We ran G0W0 from r²SCAN, with spin-orbit coupling where it matters, averaged at 300 K on Mg3SeS2 (space group P-3m1) (start: r²SCAN, carriers: holes) and found that its avg. mh* at the G0W0 level is 0.68 m₀.
We ran G0W0 from r²SCAN, with spin-orbit coupling where it matters, averaged at 300 K, over all directions on MoSe₈W₃ (space group P-6m2, #187) (start: r²SCAN, carriers: holes) and found that its avg. mh* at the G0W0 level is 0.90 m₀.